DFT results

Zn₃S₂Se [P3̄m1, No. 164]
functional: r²SCAN
theoretical band gap Eg: 0.00 eV

KLi₃GeO₄ [P1̄, No. 2], -0.5% isotropic strain within the (001) plane
functional: PBE0@PBE
theoretical band gap Eg: 6.23 eV

Sr₂TiSnO₆ [I4/m, No. 87], at a pressure of 2.5 GPa
functional: HSE06
theoretical band gap Eg: 4.85 eV

AgCu2Ge [Pm], -4.5% uniaxial strain along [010]
functional: RPBE
theoretical band gap Eg: 0.00 eV